clean Co(0001) surface, ethanol adsorbed, 0.84 nm² cell by r2SCAN+rVV10 → shortest distance from the molecule's O to the surface's Co 2.12 Å, net Bader charge of the adsorbed molecule 0.00 e